Computed values

compound, space group, system, theory, remark, surface energy [J/m²]
AlCu, "C2/m, monoclinic", "(100) face, slab thickness = 8.6 Å", DFT-LDA, doubtful: it includes the strain energy of another functional's geometry, 1.19
IrPtGeSi, "P2₁/m, monoclinic", "(010) face, slab thickness = 5.4 Å", DFT-LDA, doubtful: it includes the strain energy of another functional's geometry, 2.17
Au₂Ni₃Sn₂, "C2/m, monoclinic", "(001) face, slab thickness = 15.1 Å", GGA-PBEsol, doubtful: it includes the strain energy of another functional's geometry, 1.19
Y2ScInN4, I4/mmm, "(100) surface, 7.2 Å film", PET-OMat-S (machine-learned potential), -, 0.85
Cd₂HgS₂Se, "P3m1, trigonal", "(112̄0) face, slab thickness = 4.3 Å", PET-OMat-S (machine-learned potential), -, 0.20
ordered Hf₀.₅Zr₀.₅N, "P4/mmm, tetragonal", "(110) face, slab thickness = 9.1 Å", LDA (VWN), doubtful: it includes the strain energy of another functional's geometry, 1.92
magnesium tin nitride (MgSnN₂), "R3m, rhombohedral", "(112̄0) face, slab thickness = 6.8 Å", PBE+D3(BJ), -, 1.63
Ta₂VC₃, "C2/c, monoclinic", "(010) face, slab thickness = 9.3 Å", SevenNet-0 (machine-learned potential), -, 2.65